Calculated properties

compound	case	functional	remark	O 1s XPS binding energy shift (initial-state approximation) referenced to the mean of all O sites in the defect-free film [eV]	defect-induced initial-state shift in the O 1s binding energy of the same atom [eV]
non-crystalline Ga-Zn oxide of metal composition Ga:Zn = 1:1	O atom (bonded to 2 Ga and 1 Zn; 3.16 Å from the defect) at an O vacancy (charge +2; the missing O was bonded to 2 Ga and 1 Zn; nearest metals Zn at 2.5 Å, Ga at 2.9 Å, Ga at 2.9 Å, Zn at 2.9 Å and Ga at 3.1 Å)	r²SCAN	not checked against measurements; a learned potential made the glass; includes a lasting rearrangement of the glass; without the cell's charged background, about 0.2 eV higher per unit of positive charge; with the core hole its sign may differ	0.34	0.18
non-crystalline Ga-Zn oxide of metal composition Ga:Zn = 5:1	O atom (bonded to 3 Ga; 3.63 Å from the defect) at interstitial H (charge +1; as a hydroxyl; nearest metals Ga at 2.5 Å, Ga at 2.6 Å, Ga at 3.1 Å, Ga at 3.4 Å and Ga at 3.5 Å)	r²SCAN	not checked against measurements; a learned potential made the glass; without the cell's charged background, about 0.2 eV higher per unit of positive charge; with the core hole its sign may differ	0.48	0.09
amorphous In-Ga-Zn oxide (In:Ga:Zn = 1:4:1)	O atom (bonded to 2 Ga and 1 Zn; 2.76 Å from the defect) at interstitial H (charge -1; as a hydroxyl; nearest metals Ga at 2.5 Å, Zn at 2.5 Å, Ga at 2.5 Å, Ga at 2.5 Å and Ga at 2.7 Å)	r²SCAN	not checked against measurements; a learned potential made the glass; metals trap two of the electrons, and in HSE06 such forms are almost never as stable as charge +1; includes a lasting rearrangement of the glass; without the cell's charged background, about 0.2 eV higher per unit of positive charge; with the core hole its sign may differ	-0.25	0.07
amorphous indium gallium zinc oxide with an atomic ratio of In:Ga:Zn = 1:1:2	O atom (bonded to 1 In and 3 Zn; 3.11 Å from the defect) at interstitial H (charge -1; as H on metal; nearest metals Zn at 1.6 Å, Zn at 1.9 Å, Ga at 2.5 Å, Zn at 2.6 Å and Ga at 3.0 Å)	r²SCAN	not checked against measurements; a learned potential made the glass; usually not the lowest form at this charge; without the cell's charged background, about 0.2 eV higher per unit of positive charge; with the core hole its sign may differ	-0.08	0.09
amorphous In-Ga oxide (In:Ga = 2:1)	O atom (bonded to 1 In and 2 Ga; to 3 In and 1 Ga without the defect; 2.45 Å from the defect) at an O vacancy with one H 2.6 Å away (charge -1; as H on metal; the missing O was bonded to 3 In and 1 Ga; the metals nearest to the vacant site are In at 1.7 Å, Ga at 2.2 Å, In at 2.2 Å, Ga at 2.5 Å and Ga at 3.5 Å)	r²SCAN	not checked against measurements; a learned potential made the glass; metals trap two of the electrons, and in HSE06 such forms are almost never as stable as charge +1; without the cell's charged background, about 0.2 eV higher per unit of positive charge; with the core hole its sign may differ	-0.32	-0.19
amorphous indium gallium zinc oxide with an atomic ratio of In:Ga:Zn = 3:2:1	O atom (bonded to 1 In and 2 Ga; 3.70 Å from the defect) at interstitial H (charge -1; as a hydroxyl; nearest metals Ga at 2.4 Å, In at 2.8 Å, Zn at 2.9 Å, Zn at 3.0 Å and Ga at 3.6 Å)	r²SCAN	not checked against measurements; a learned potential made the glass; it may ionize in a larger cell; metals trap two of the electrons, and in HSE06 such forms are almost never as stable as charge +1; includes a lasting rearrangement of the glass; without the cell's charged background, about 0.2 eV higher per unit of positive charge; with the core hole its sign may differ	0.21	0.26
amorphous indium gallium zinc oxide with an atomic ratio of In:Ga:Zn = 2:1:3	O atom (bonded to 1 In, 1 Ga and 2 Zn; 3.21 Å from the defect) at an O vacancy (charge 0; the missing O was bonded to 2 In, 1 Ga and 1 Zn; nearest metals In at 2.3 Å, In at 2.4 Å, Zn at 2.5 Å, Ga at 3.0 Å and Zn at 3.2 Å)	r²SCAN	not checked against measurements; a learned potential made the glass; with the core hole its sign may differ	0.46	0.22
non-crystalline Ga-Zn oxide of metal composition Ga:Zn = 1:5	O atom (bonded to 1 Ga and 2 Zn; to 1 Ga and 3 Zn without the defect; 2.52 Å from the defect) at an O vacancy holding two H (charge 0; as two H on metals; the missing O was bonded to 1 Ga and 3 Zn; nearest metals Zn at 1.6 Å, Ga at 2.0 Å, Zn at 2.2 Å, Zn at 2.3 Å and Ga at 3.3 Å)	r²SCAN	not checked against measurements; a learned potential made the glass; with the core hole its sign may differ	-0.13	-0.31
amorphous indium gallium zinc oxide with an atomic ratio of In:Ga:Zn = 5:1:6	O atom (bonded to 1 In, 1 Ga and 1 Zn; 2.89 Å from the defect) (the lower in shift of 2 such) at an O vacancy (charge 0; the missing O was bonded to 4 Zn; nearest metals Zn at 1.6 Å, Zn at 1.6 Å, Zn at 1.7 Å, Zn at 2.1 Å and Ga at 3.5 Å)	r²SCAN	not checked against measurements; a learned potential made the glass; with the core hole its sign may differ	-0.37	-0.24
amorphous indium gallium zinc oxide with an atomic ratio of In:Ga:Zn = 3:1:2	O atom (bonded to 2 Ga and 1 Zn; 3.07 Å from the defect) at an O vacancy holding two H (charge 0; as two H on metals; the missing O was bonded to 2 In, 1 Ga and 1 Zn; nearest metals In at 2.0 Å, In at 2.2 Å, Ga at 2.3 Å, Zn at 2.8 Å and Ga at 3.3 Å)	r²SCAN	not checked against measurements; a learned potential made the glass; includes a lasting rearrangement of the glass; with the core hole its sign may differ	0.02	0.09
amorphous In-Ga-Zn oxide (In:Ga:Zn = 10:1:1)	O atom (bonded to 3 In and 1 Zn; 2.86 Å from the defect) at an O vacancy (charge +2; the missing O was bonded to 4 In; nearest metals In at 2.1 Å, In at 2.4 Å, In at 2.4 Å, In at 2.7 Å and In at 3.6 Å)	r²SCAN	not checked against measurements; a learned potential made the glass; without the cell's charged background, about 0.2 eV higher per unit of positive charge; with the core hole its sign may differ	-0.09	0.31
amorphous Ga2O3	O atom (bonded to 3 Ga; 2.21 Å from the defect) at interstitial H (charge -1; as a hydroxyl; nearest metals Ga at 2.4 Å, Ga at 2.6 Å, Ga at 2.8 Å, Ga at 2.8 Å and Ga at 2.9 Å)	r²SCAN	not checked against measurements; a learned potential made the glass; metals trap two of the electrons; without the cell's charged background, about 0.2 eV higher per unit of positive charge; with the core hole its sign may differ	0.49	0.07